DFT results

formula & case & theory & remark & log10 of the upper limit to the total single-step unimolecular decomposition rate in s⁻¹ at 100 °C & log10 of the upper limit to the total single-step unimolecular decomposition rate in s⁻¹ at 200 °C & log10 of the upper limit to the total single-step unimolecular decomposition rate in s⁻¹ at 300 °C & log10 of the upper limit to the total single-step unimolecular decomposition rate in s⁻¹ at 400 °C & conservative (lower-bound) decomposition temperature, total one-step unimolecular rate of 0.01 s⁻¹ [°C] \\
\hline
gaseous cyclo[C(C(CH3)2)CHCHC(CH2)CHCH] & p = 10 Pa, p(N$_2$) = 100 Pa & unimolecular rate theory on r²SCAN-D4//PBE0-D3(BJ) & the same calculation in ωB97M-V missed its lab check on main-group rates; faster routes may be missing & -20.4 & -12.5 & -7.3 & -3.6 & 455 \\